{"formula": "Zr3NiIrCuAl3", "sg": "P-6", "xc": "r2SCAN", "spectral width of the hyperbolic regime [eV]": 0.31, "average imaginary part of the interband relative permittivity (800–2500 nm)": 34}
{"formula": "Sc6WBi2", "sg": "P-62m", "xc": "r2SCAN", "spectral width of the hyperbolic regime [eV]": 0.00, "average imaginary part of the interband relative permittivity (800–2500 nm)": 26}